N-type carriers in SrBaO2 (space group P4/mmm) was studied in r2SCAN + SOC, where its maximum PF/τ at 300 K equals 11 ×10¹⁰ W/(m K² s), its maximum PF/τ at 600 K equals 30 ×10¹⁰ W/(m K² s) and its maximum PF/τ at 900 K equals 54 ×10¹⁰ W/(m K² s).
Within r2SCAN+rVV10, Ba4TeSe3 (space group Pmmm) is found to have a Ba a-axis RMS displacement at 298 K of 0.108 Å, a root mean square displacement (RMSD) of Ba along the crystallographic b axis at 298 K of 0.110 Å, a √⟨u_c²⟩ of Ba at 298 K of 0.108 Å, a Te a-axis RMS displacement at 298 K of 0.110 Å, a root mean square displacement (RMSD) of Te along the crystallographic b axis at 298 K of 0.102 Å and a √⟨u_c²⟩ of Te at 298 K of 0.107 Å.